Formula & Space group & System & Theory & Result \\
\hline
Mg5 S2 Te4 Zn1 & P3m1, No. 156 & under biaxial strain of +2.4% in the (0001) plane, other dimensions fixed & HSE06 & calculated smallest direct gap 2.448 eV; energy relative to the unstrained cell 10.01 meV/atom; mean in-plane stress, positive in tension 2.188 GPa \\
Sn4Ge7Si & P3m1 & -1% biaxial strain in the (0001) plane & MACE-MPA-0 (machine-learned potential) & energy relative to the unstrained cell 1.847 meV/atom; mean in-plane stress, positive in tension -1.115 GPa \\